{"compound": "SrMg2N2", "space_group": "P4mm", "system": "-1.5% uniaxial strain along [100], other dimensions held", "method": "TPSS", "hole mass (harmonic mean over directions) [m_e]": 1.179}
{"compound": "half-Heusler TiCoSb", "space_group": "F-43m", "system": "+1.2% uniaxial strain along [110]", "method": "r²SCAN", "static permittivity": 29.6}
{"compound": "HfPtGe2", "space_group": "Pmn21", "system": "+1% biaxial strain in the (001) plane", "method": "r²SCAN", "volume [Å³/atom]": 18.0}
{"compound": "PbHgS2", "space_group": "R3m", "method": "GW (G₀W₀@PBE)", "theoretical smallest direct gap [eV]": 1.286}
{"compound": "Ge5C3", "space_group": "P-43m", "method": "MACE-MPA-0 (machine-learned potential)", "bulk modulus [GPa]": 178}
{"compound": "ordered Ge0.25Si0.75", "space_group": "P3m1", "system": "at 1 GPa", "method": "GFN1-xTB (tight binding)", "volume [Å³/atom]": 22.3}
{"compound": "MgGa2S2Se2", "space_group": "C2", "system": "+2.25% biaxial strain in the (001) plane", "method": "CHGNet 0.3.0 (machine-learned potential)", "volume [Å³/atom]": 25.4}
{"compound": "zirconium oxysulfide", "space_group": "F-43m", "method": "r²SCAN", "lowest optical phonon at the zone centre (negative if imaginary) [cm⁻¹]": 49.69}
{"compound": "AuAg2Cu2In7", "space_group": "P2", "system": "-3% biaxial strain in the (001) plane, other dimensions held", "method": "MACE-MPA-0 (machine-learned potential)", "energy relative to the unstrained cell [meV/atom]": 16.96, "mean in-plane stress, positive in tension [GPa]": -4.745}
{"compound": "ZrTiPb2", "space_group": "Pmma", "system": "+3% uniaxial strain along [100]", "method": "PET-OMat-S (machine-learned potential)", "volume [Å³/atom]": 23.1}
{"compound": "CoNi2Cu4", "space_group": "Imm2", "method": "GGA-PBE", "energy of formation [eV/atom]": 0.08}
{"compound": "Si3GeSn2", "space_group": "P3m1", "method": "SCAN", "energy of formation [eV/atom]": 0.19}
{"compound": "Sr2ZnBi2", "space_group": "Ibam", "method": "GGA-PBE", "volume [Å³/atom]": 34.4}
{"compound": "BeCd2HgTe4", "space_group": "Pmm2", "method": "LDA", "energy of formation [eV/atom]": -0.19}
{"compound": "AuCuIn2Sn4", "space_group": "P-3m1", "system": "-2.4% biaxial strain in the (10-10) plane, other dimensions held", "method": "r²SCAN", "mean distance to the nearest neighbour [Å]": 2.760, "shortest distance from Au to its first shell of neighbours [Å]": 2.803, "longest distance from Au to its first shell of neighbours [Å]": 2.959}
{"compound": "Sr2RhO4", "space_group": "I4/mmm", "method": "GGA-PBE", "lattice constant a [Å]": 3.926, "lattice constant c [Å]": 12.75, "density [g/cm³]": 5.781, "mean distance to the nearest neighbour [Å]": 2.132, "shortest distance from Rh to its first shell of neighbours [Å]": 1.963, "longest distance from Rh to its first shell of neighbours [Å]": 2.068, "experiment": "a = 3.85, c = 12.9 Å (K2MgF4 type)"}
{"compound": "ordered Mg0.5Zn0.5SnO3", "space_group": "R3", "method": "WC", "hole mass (harmonic mean over directions) [m_e]": 2.027}
{"compound": "Fe2PtPdNi8", "space_group": "Pm", "method": "EAM (force field)", "shear modulus (Hill average) [GPa]": 62.42, "Young's modulus (Hill average) [GPa]": 167.1, "Poisson's ratio (Hill average)": 0.339, "longitudinal speed of sound in a polycrystal [km/s]": 4.918, "transverse speed of sound in a polycrystal [km/s]": 2.427, "elastic Debye temperature [K]": 359.1}
{"compound": "ordered Sn0.5Si0.5Se2", "space_group": "C2", "method": "HSE06@PBE", "theoretical smallest direct gap [eV]": 1.779}
{"compound": "ScAl3O6", "space_group": "R3", "system": "-1.5% biaxial strain in the (0001) plane, other dimensions held", "method": "GGA-PBEsol", "mean distance to the nearest neighbour [Å]": 1.867, "shortest distance from O to its first shell of neighbours [Å]": 1.841, "longest distance from O to its first shell of neighbours [Å]": 2.187}
{"compound": "HfZr2Fe", "space_group": "P4/mmm", "method": "LDA", "volume [Å³/atom]": 17.9}
{"compound": "Ti2NbVO8", "space_group": "Cm", "system": "+1% biaxial strain in the (001) plane", "method": "GGA-PBEsol", "longest distance from Ti to its first shell of neighbours [Å]": 2.167, "strain normal to the (001) plane [%]": -0.720}
{"compound": "ordered W0.5Mo0.5SeTe", "space_group": "P3m1", "system": "-1.5% biaxial strain in the (0001) plane, other dimensions held", "method": "r²SCAN+rVV10", "hole mass (harmonic mean over directions) [m_e]": 1.065}
{"compound": "tantalum disulfide", "system": "two-dimensional (2D) nanosheet", "method": "GGA-PBE", "lowest optical phonon at the zone centre (negative if imaginary) [cm⁻¹]": 213.8}